crystal  method  remark  result
amorphous Sb22Se78  r2SCAN+rVV10  a learned potential made the glass  harmonic specific heat at 500 K 0.278 kJ/(kg K); harmonic specific heat at 600 K 0.279 kJ/(kg K)
amorphous La27Te73 oxide  r2SCAN+rVV10  a learned potential made the glass  harmonic specific heat at 500 K 0.405 kJ/(kg K); harmonic specific heat at 600 K 0.416 kJ/(kg K)
Hf–Zr–O glass (18.7 at.% Hf, 14.7 at.% Zr and 66.7 at.% O)  r2SCAN+rVV10  a learned potential made the glass  harmonic specific heat at 500 K 0.389 kJ/(kg K); harmonic specific heat at 600 K 0.402 kJ/(kg K)
Sn–In–Si–O glass (27.2 at.% Sn, 4.1 at.% In, 2.7 at.% Si and 66 at.% O)  r2SCAN+rVV10  a learned potential made the glass  harmonic specific heat at 100 K 0.159 kJ/(kg K); harmonic specific heat at 150 K 0.238 kJ/(kg K); harmonic specific heat at 200 K 0.301 kJ/(kg K); harmonic specific heat at 250 K 0.348 kJ/(kg K); harmonic specific heat at 300 K 0.384 kJ/(kg K); harmonic specific heat at 400 K 0.430 kJ/(kg K)